With r2SCAN, we obtain for Nb8Mo (I4/mmm) a states at the Fermi level of 1.24 per eV per atom.
With r2SCAN, we obtain for CaZrP (P4/nmm, no. 129) a states at the Fermi level of 0.26 per eV per atom.
Calculations on V$_2$CrIr$_5$ (Pbam, no. 55) with r2SCAN yield a states at the Fermi level of 0.43 per eV per atom.
Calculations on La$_2$PdCu$_3$As$_4$ (P$\bar{4}$m2, no. 115) with r2SCAN yield a states at the Fermi level of 0.28 per eV per atom.
Calculations on V2IrN (R-3m) with r2SCAN yield a states at the Fermi level of 0.51 per eV per atom.
With r2SCAN, we obtain for LaNi2 (C2/m) a states at the Fermi level of 0.80 per eV per atom.
With r2SCAN, we obtain for CoRu$_4$Ir (Amm2, no. 38) a states at the Fermi level of 0.85 per eV per atom.
With r2SCAN, we obtain for Sr3Pt8Ga (R3m) a states at the Fermi level of 0.36 per eV per atom.